| formula | symmetry | method | result |
|---|---|---|---|
| Cu2 O12 Ti5 | P21/c | r2SCAN+U+rVV10 | ρ_calc 4.78 g cm⁻³ |
| Bi1 O6 Ru1 Ti1 | P312 | HSE06 | calculated minimum direct energy gap 1.67 eV; calculated electronic band gap Eg with SOC included 1.35 eV |